Calculated properties

formula	symmetry	theory	volume [Å³ per atom]
RbN	C2/m	r2SCAN	38
Zn₂SnSb₂	C2/m	r2SCAN+rVV10	28